Computed values

[LAK on r2SCAN geometries] low-density amorphous InGaZnO4 (4.75 g/cm³), Ga atom (bonded to 4 O; 3.74 Å from the defect) at interstitial H (charge -1; as a hydroxyl; nearest metals Zn at 2.4 Å, In at 2.7 Å, In at 2.8 Å, Zn at 2.9 Å and In at 2.9 Å) (remark: such values missed their lab check; a learned potential made the glass; metals trap two of the electrons, and in HSE06 such forms are almost never as stable as charge +1; includes a lasting rearrangement of the glass): quadrupole coupling C_Q of ⁷¹Ga = 8.7 MHz
[HSE06-D3//r2SCAN+rVV10] H2 on fluorinated monoclinic ZrO2(-111) with 18.0 F/nm², coverage 0.75 per nm², intact (remark: not checked against measurements; the surface is metastable, as it has a lower form): adsorption energy (negative if bound) = -0.11 eV
[r2SCAN on r2SCAN+rVV10 geometries] amorphous HfO2 with 6.7 OH per nm², reacted CF3COOH (split into C2F3O2 (on Hf) and H (on O)), coverage 0.84 per nm² (remark: one small patch, and a learned potential made the glass; other products may be lower): shift of the vacuum level by the adsorbate (relative to the adsorbate-free surface) = 0.06 eV
[r2SCAN on r2SCAN+rVV10 geometries] clean rutile GeO2(110) surface, surface Ge atom (bonded to 6 O; 1.1 Å below the surface's top heavy atom; one of 6 alike): Bader charge of Ge (ground state) = 2.52 e, Bader charge of Ge (with the core hole, counting its charge) = 2.77 e
[RPBE on rescaled r2SCAN geometries] orthorhombic PtSi (Pnma), free-standing 0.86 nm diameter [010] nanowire, 14 atoms per repeat, as Pt7Si7, 300 K, current along the wire (remark: not checked against measurements; partly reconstructed from the ideal cut): ballistic conductance (Fermi level shifted by -0.2 eV) = 4.96 G₀, ballistic conductance (Fermi level shifted by -0.1 eV) = 4.33 G₀, ballistic conductance (Fermi level shifted by +0.1 eV) = 3.04 G₀, ballistic conductance (Fermi level shifted by +0.2 eV) = 3.65 G₀
[optB88-vdW//rev-vdW-DF2] reaction 3 Mo(CO)6(g) + SiH4(g) → Mo3Si(s) + 18 CO(g) + 2 H2(g) (remark: this method missed its lab check, putting depositions too far uphill): electronic reaction energy = 14.00 eV, reaction free energy with each gas at 1 bar (200 °C) = 2.23 eV, reaction free energy with each gas at 1 bar (300 °C) = -0.01 eV, reaction free energy with each gas at 1 bar (400 °C) = -2.21 eV
[HSE06-D3//r2SCAN+rVV10] N2O on Si0.5Ge0.5(100)-(2×1):H, one H on every dimer atom, coverage 0.82 per nm², reacted: split into N2 (unbound) and O (on Si), 1 N-O bond opened (remark: not checked against measurements; one random arrangement of the alloy; other products may be lower): reactive adsorption energy from the gas (negative if exothermic) = -4.12 eV
[GGA-PBEsol] 4H-SiC (P63mc), B on C's site next to a vacancy of C, in the lowest form on its migration path (remark: a rival form or path lies close; not checked against measurements): relaxation volume (charge +1, Fermi level at the valence band top) = 3.9 Å³, relaxation volume (charge +1, Fermi level at the conduction band bottom) = 4.1 Å³
[r2SCAN+rVV10] a shorted capacitor of tetragonal (P4mm) PbTiO3 (001) between Pd(001) electrodes, 17 cation planes thick, ending in TiO2, fcc Pd strained to fit the film, abrupt single-domain model (remark: this method missed its lab check; carriers spilled into the film in r2SCAN+rVV10, so barriers and fields reflect a pinned band edge, not the interface; includes any change in the interface's bonding): change in the electron barrier on polarization switching (pointing away from the electrode minus toward it) = 1.09 eV, change in the electron barrier on polarization switching (pointing away from the electrode minus toward it, scaled to a thick film) = 1.37 eV, effective screening length = 0.066 Å
[GGA-PBEsol] hexagonal Pd2Si (remark: not checked against measurements): electron-phonon coupling constant λ = 0.309, transport electron-phonon coupling constant λ_tr (along a) = 0.326, transport electron-phonon coupling constant λ_tr (along c) = 0.374, logarithmic average phonon energy ω_log = 10.1 meV
[transition-state theory on HSE06-D3(BJ)//r2SCAN+rVV10] amorphous Al2O3 surface with an OH density of 7.2 nm⁻², reaction OH* + EtSH → SEt* + H2O (EtSH = ethanethiol), 1.11 nm² cell, gas at 10 Pa (remark: r2SCAN+rVV10 missed its lab check on sticking probabilities; an unconfirmed saddle; one patch of a glass that a learned potential made; other bonds change too; the slab has a lower form; with estimated vibrations): log10 of the rate constant of the reaction from the adsorbed state in s⁻¹ (250 °C) = 6.7
[RPBE//rev-vdW-DF2] the reaction Rh(acac)3* + O* → Rh(CH3C(O)CHC(CH2)O)(acac)2* + OH* on Rh(211), acac: acetylacetonate (remark: this method puts whole depositions too far uphill): reaction energy (each species adsorbed separately) = -0.23 eV
[r²SCAN] amorphous In-Zn mixed oxide with a molar In-to-Zn ratio of 1:1, O atom (bonded to 2 In and 2 Zn; 2.94 Å from the defect) at an O vacancy (charge 0; the missing O was bonded to 3 In; nearest metals In at 1.8 Å, In at 1.9 Å, In at 2.7 Å, Zn at 3.0 Å and Zn at 3.3 Å) (remark: not checked against measurements; a learned potential made the glass; with the core hole its sign may differ): initial-state O 1s binding-energy shift (relative to its element's mean in the defect-free film) = -0.01 eV, initial-state O 1s binding-energy shift (relative to the same atom without the defect) = 0.14 eV
[r2SCAN+rVV10] AlMe3 adsorbed on Mo(110), with half a layer of O in threefold hollows (2×1), coverage 0.89 per nm², intact (remark: not checked against measurements; counts from the monomer, though the vapour can be largely dimers; at best metastable, as a reacted form is lower in r2SCAN+rVV10): adsorption energy (negative if bound) = -1.51 eV
[RPBE on rescaled r2SCAN geometries] Cu (Fm-3m), Ti-H pair (Ti on Cu's site and interstitial H), 108-site supercell, 4.05 Å apart, sharing 1 host neighbour, H beside 6 Cu (remark: not checked against measurements): binding energy (positive if they attract) = 0.034 eV
[RPBE + a Boltzmann size-effect model] B2 TiRe, averaged over orientations, single crystal with fully diffuse surfaces (remark: not checked against measurements; its bulk resistivity comes from a calculation that missed its lab check): thin-film resistivity at 295 K (5 nm thick) = 12.9 μΩ cm, thin-film resistivity at 295 K (10 nm thick) = 9.84 μΩ cm, thin-film resistivity at 295 K (20 nm thick) = 8.21 μΩ cm, thin-film resistivity at 295 K (50 nm thick) = 7.24 μΩ cm
[ωB97M-V/SMD//B3LYP-D4] third transition state in the aqueous cleavage of the Si-Si bond of SiH2(OH)-SiH2OH (a cluster model of silicon) by water, 3 further explicit waters, in pure water, associative path; at this point: 3 H transfers: intrinsic atomic orbital charge on the central Si = 1.36 e, intrinsic atomic orbital charge on the leaving Si = 0.37 e
[r²SCAN] Rh substituting for Ti in amorphous Ti47N33O20, mean over sites (remark: not checked against measurements; a learned potential made the glass): substitution energy (against bulk Rh and bulk Ti) = 3.15 eV
[HSE06-D3(BJ)//r2SCAN+rVV10] model SiOCH: methylated a-SiO2, 2.8 Si-CH3 nm⁻², 1.4 OH nm⁻², reaction Hhfac → hfac* + H* (by O-H scission, opening one of the surface's Si-O bonds; Hhfac = hexafluoroacetylacetone (enol)), 1.45 nm² cell (remark: not checked against measurements; one patch of a glass that a learned potential made; the slab may have a lower form): reaction energy (from the separated reactants to the adsorbed products) = 0.33 eV
[ωB97M-V//r2SCAN+rVV10] Si(100)-(2×1) with one H on each dimer atom and adsorbed NO, coverage 0.85 per nm², intact (remark: not checked against measurements; at best metastable, as a reacted form is lower in r2SCAN+rVV10): adsorption energy (negative if bound) = -0.15 eV
[r2SCAN+rVV10//rev-vdW-DF2] loss of one H atom from adsorbed CH2N to the Al/Ni-terminated NiAl(110) surface, leaving HCN* and H* (remark: not checked against measurements): reaction energy (each species adsorbed separately) = 0.29 eV
[ωB97M(2) with measured sublimation enthalpies] reaction IrCp(CO)2(g) + 1/2 CH3CH2OH(g) → Ir(s) + CpH(g) + 1/2 CH3CHO(g) + 2 CO(g) (remark: the same calculation in ωB97M-V missed its lab check): reaction enthalpy at 298 K = 1.94 eV
[ωB97M-V/SMD//B3LYP-D4 with 12 explicit outer waters] [Cu(CH3S)(H2O)4]⁺ cation in water, square pyramidal, doublet, ligand bound by 1 thiol S; ligand, in any protonation state: methanethiolate (remark: a structure keeps a stray imaginary mode): total intrinsic atomic orbital charge on the outer waters = 0.36 e
[ωB97M-V//ωB97X-D3(BJ)] gas-phase dissociative ionization e⁻ + Zn(NEtMe) → Zn + NEtMe⁺ (rearranged) + 2 e⁻ (remark: not checked against measurements): thermochemical threshold energy at 0 K = 5.53 eV
[r2SCAN+rVV10] clean (110) surface of tungsten, surface W atom (bonded to 10 W, and to F of the adsorbate; level with the adsorbate-free surface's top heavy atom; one of 4 alike) beside reacted XeF2 (split into Xe (on W) and 2 × F (on W)), coverage 0.88 per nm² (remark: other products may be lower): shortest bond length W-W = 2.67 Å, longest bond length W-W = 3.33 Å, bond length W-F (to the adsorbate) = 2.12 Å
[ωB97X-D3(BJ)] gaseous Ni(CO)3(PMe3)⁺, doublet, cation of: tricarbonyl(trimethylphosphine)nickel: Ni-C distance (center to ligand) = 1.923 Å, Ni-P distance = 2.274 Å, C-Ni-C angle = 119 degrees, smallest C-Ni-P angle = 96 degrees, largest C-Ni-P angle = 97 degrees
[LDA on r2SCAN+rVV10 geometries] freestanding (001)-oriented ZrO2 thin film 6 cation layers thick, cut from the ferroelectric orthorhombic Pca2_1 phase, polar axis c, 1×2 cell, with 2 × (OH⁻ added on the positive face and H⁺ added on the negative face), doped with 2 Al for Zr and 1 O vacancy per 53 Å² cell, dopants in the outermost cation layer at the polarization's positive face (remark: the same calculation in r2SCAN+rVV10 missed its lab check; includes a lasting rearrangement of the host; the doped film is only metastable with the dopants in the middle): segregation energy from the film's middle (negative if favorable) = -0.561 eV per Al
[RPBE//rev-vdW-DF2] splitting of surface-bound MoO2Br2 into adsorbed MoO2Br and one bromine adatom on the silicon-terminated (112) face of tetragonal MoSi2 precovered with 12.1 oxygen atoms per square nanometer, 1.24 nm² cell (remark: this method puts whole depositions too far uphill; the surface itself rearranges; the layer rearranges into a higher form than its reference, and a lower one may exist; it may split as it lands; the layer has a lower arrangement that the search missed; may include a further rebuilding of the surface): reaction energy (each species adsorbed separately) = 0.76 eV
[HSE] W_Mo–V_Se complex in free-standing monolayer 2H-MoSe2 (remark: a lower bound, as the guest's own compounds aren't counted; not checked against measurements): formation energy when neutral (Mo-rich, with W from bcc W) = 2.05 eV, formation energy when neutral (Se-rich, with W from bcc W) = 0.89 eV
[rev-vdW-DF2//r2SCAN+rVV10] HfF4 in the amorphous phase, reaction Hf* + F* + CH3OH(g) → Hf(OCH3)* + HF(g) at a top Hf atom (originally bonded to 6 F), 1.39 nm² cell (remark: not checked against measurements; one site of one small amorphous model): reaction energy of the ligand's uptake = 0.01 eV
[optB88-vdW//rev-vdW-DF2] Mo((CH3)3CN)2(N(CH3)2)2 adsorbed on Si-terminated Mo5Si3(110) (remark: the same calculation in rev-vdW-DF2 missed its lab check on binding energies; some starts fell apart, so it may be short-lived): harmonic free energy of adsorption at 10 Pa (200 °C) = -0.53 eV, harmonic free energy of adsorption at 10 Pa (300 °C) = -0.15 eV, harmonic free energy of adsorption at 10 Pa (400 °C) = 0.23 eV
[harmonic transition-state theory on optB88-vdW//rev-vdW-DF2] the reaction PF* → F* + P* on Al-terminated RuAl(100) (remark: the same calculation in rev-vdW-DF2 missed its lab check on barriers; no saddle, as the path falls straight to the products): log10 of the forward rate constant in s⁻¹ (200 °C) = 10.5, log10 of the forward rate constant in s⁻¹ (300 °C) = 10.8, log10 of the forward rate constant in s⁻¹ (400 °C) = 11.1, log10 of the backward rate constant in s⁻¹ (300 °C, per site at unit coverages) = -9.0